hexagonal Bi3In3Zr10 (space group #189)
functional: the Boltzmann equation for a metal (on r2SCAN's electron-phonon coupling, with PBEsol's spin-orbit correction)
electronic mean free path ℓ at T = 300 K from r²SCAN, with any spin–orbit coupling correction included: 3.7 nm
phonon contribution to the electrical resistivity at 300 K at the r2SCAN level, with any spin-orbit coupling (SOC) correction included: 85.80 micro-ohm cm
300 K resistivity of 8-nm-wide square nanowires from r2SCAN, corrected for spin-orbit interaction where applicable: 60.3 micro-ohm cm
electron transport relaxation time τtr at 300 K (Drude model, r2SCAN, incl. any SOC correction): 11.3 fs
resistivity anisotropy ρ_max/ρ_min (r2SCAN, with any spin-orbit correction): 2.66
phonon-limited resistivity at 300 K along the most conductive direction (r2SCAN, with any spin-orbit correction): 50.08 micro-ohm cm

orthorhombic Au2PdBa6 (space group #58)
functional: r²SCAN
mean atomic volume: 48.0 Å³ per atom

trigonal MgLi2O2 (space group #164)
functional: r²SCAN
mean atomic volume: 8.4 Å³ per atom

rhombohedral Bi2Te3 (space group #166)
functional: Boltzmann equation in r2SCAN+rVV10
remark: relaxed again to a volume 8% larger than its try's
relative coherence contribution to the lattice thermal conductivity at 300 K (BTE, r2SCAN): 5.00 %
ratio of κL in the most conductive direction to that in the least conductive at 300 K (Boltzmann transport, r²SCAN): 2.92
worst-direction phonon thermal conductivity kph at 300 K (Boltzmann transport, r2SCAN): 0.75 W/m-K
average phonon linewidth-to-frequency ratio at 300 K from the Boltzmann transport equation with r2SCAN: 2.10 %
average κ_lat (r2SCAN+vdW, 300 K): 1.71 W/m-K
lab value: thermal conductivity 1.5 W/(m K)